Calculated properties

Ge2ON2 (space group Cmc21) by r²SCAN+rVV10 -> K0 80 GPa
Sb6Sn5 (space group R-3m, no. 166) by PBEsol -> K0 50 GPa
S2ScTl (space group R-3m, no. 166) by r²SCAN+rVV10 -> K0 59 GPa
TlPb3Te4 (space group Pm-3m) by r2SCAN -> K0 40 GPa
CFeO6SeTl (space group R3, no. 146) by r²SCAN+U+rVV10 -> K0 51 GPa
As4Mo5 (space group I4/m, no. 87) by r2SCAN -> K0 162 GPa
1T-SSeTi by r²SCAN+rVV10 -> K0 39 GPa
CsKMo3O10 (space group Pnma) by r²SCAN+U+rVV10 -> K0 34 GPa
C3CaMg (space group P21/m, no. 11) by r²SCAN+rVV10 -> K0 92 GPa
AuO4V (space group C2/c, no. 15) by r2SCAN -> K0 23 GPa
Au2HfSc (space group Fm-3m, no. 225) by r2SCAN -> K0 137 GPa
O13Ti4V2 (space group C2/m, no. 12) by r²SCAN+rVV10 -> K0 83 GPa
Y11Ni60C6 (space group Im-3m) by r2SCAN -> K0 171 GPa
As4BeSi2Zn (space group I-42m, no. 121) by r2SCAN -> K0 81 GPa
As2Se4Si (space group P42/m, no. 84) by r²SCAN+rVV10 -> K0 16 GPa
Hf12N13 (space group I4/m, no. 87) by r2SCAN -> K0 265 GPa